With hybrid DFT (HSE06), we obtain for Ta substituting for Mo in scheelite-type SrMoO4 in I41/a (1 in 4) (remark: doubtful: the cell may not be fully relaxed) a calculated largest energy gap near the Fermi level of 4.209 eV, a calculated ε(lowest unoccupied) − ε(highest occupied) of 0.385 eV and a largest local magnetic moment (spin contribution) of 0.343 μB.
With hybrid DFT (HSE06), we obtain for Ta$_{4}$W(100) in I4/m, tetragonal (thickness t = 10.9 Å) a work function of 4.1 eV.